Simulation summary

Within optB88-vdW, a tantalum-on-zirconium substitution (Ta_Zr) (site 2 of 2) in orthorhombic ScHfZr2 [#62] (1-in-16 replacement) is found to have a mean density of states in a window of roughly ±0.4 eV centred on EF of 1.032 states/eV per atom.
monoclinic ordered AgAlTe0.5Se1.5 [#5] was studied in r2SCAN, where its hole effective mass mh* harmonically averaged over directions equals 0.423 mₑ and its AgAlTe2–AgAlSe2 mixing energy (I-42d endmembers as reference) equals 10.18 meV atom⁻¹.
Within r2SCAN, a (10-10) film of ZrNi2Si (about 10 Å thick (on the ordered crystal's own axes)) is found to have a work function of 3.60 eV.
A lithium-on-copper substitution (Li_Cu) in chalcopyrite copper aluminium ditelluride (1-in-8 replacement) was studied in HSE06, where its calculated largest eigenvalue gap in the neighborhood of the Fermi level equals 2.258 eV and its calculated electronic gap between occupied and empty levels equals 2.258 eV. Experiment gives undoped CuAlTe2 (I-42d) a band gap of 2.06 eV.
Within r2SCAN, a cadmium-on-zinc substitution (Cd_Zn) (site 1 of 3) in tetragonal CaZn11 [#141] (1-in-22 replacement) is found to have a mean density of states in a window of roughly ±0.4 eV centred on EF of 0.184 states/eV per atom.
Within r2SCAN, monoclinic ordered In0.5Ga0.5Te0.5S0.5 [#6] is found to have a hole effective mass mh* harmonically averaged over directions of 0.356 mₑ.
Within SG4, a lead-on-tantalum substitution (Pb_Ta) (site 2 of 3) in trigonal ZrTaC2 [#156] (1-in-9 replacement) (remark: doubtful: it includes the strain energy of another functional's geometry) is found to have a substitution energy of 7.78 eV.
A cobalt-on-nickel substitution (Co_Ni) (site 2 of 2) in tetragonal Pd5Ni3 [#123] (16.7% Co doping) was studied in r2SCAN+rVV10, where its mean density of states in a window of roughly ±0.4 eV centred on EF equals 1.014 states/eV per atom, its spin polarization near EF equals -69.80 %, its net spin magnetisation per cell equals 10.02 μ_B and its largest local magnetic moment (spin contribution) equals 2.288 μ_B.
Within HSE06, a carbon-on-nitrogen substitution (C_N) (next to 2 In and 4 Sc) in orthorhombic YSc2In3N6 [#47] (1-in-12 replacement) (remark: doubtful: it includes the strain energy of another functional's geometry) is found to have a substitution energy of 4.05 eV.
Within PBEsol+SOC, a (0001)-oriented trigonal CoNi2 surface [#164] (film thickness 12.0 Å) is found to have a magnetic moment of 1.01 μB per atom.
Within HSE06, Cu substituting for Pd in Pd3In [Pm-3m] (1 in 24) is found to have a substitution energy of -0.01 eV.
A (110)-cut slab of Mg2Rh (approx. thickness 11 Å, Al instead of the outermost Mg) was studied in PBEsol, where its average nearest-neighbor distance equals 2.574 Å, its separation of the outermost nuclei along the surface normal equals 8.729 Å and its substituent–host nearest-neighbor distance in the film equals 2.513 Å.